[BLYP] trigonal As2 La1 Pd2 Sr1 in P-3m1, no. 164, K atom occupying a Sr lattice site, sublattice concentration 1/4 (remark: doubtful): electronic DOS in a window of about ±0.4 eV centered on the Fermi energy = 0.376 states/eV per atom
[rVV10] Sn3Ge2Se10 in P-3m1, neutral Ge-on-Se antisite (site 1 of 5), 45-atom cell: electronic DOS in a window of about ±0.4 eV centered on the Fermi energy = 0.460 states/eV per atom
[PBEsol] rhombohedral La3 Sc1 Se8 Y3 in R-3m, no. 166, neutral vacant La site, 30 atoms per supercell: electronic DOS in a window of about ±0.4 eV centered on the Fermi energy = 0.420 states/eV per atom
[HSE06] tetragonal Nb1 O6 Pb2 Ti1 in P4/mmm, no. 123, Sn atom occupying a Pb lattice site, sublattice concentration 1/8: electronic DOS in a window of about ±0.4 eV centered on the Fermi energy = 0.238 states/eV per atom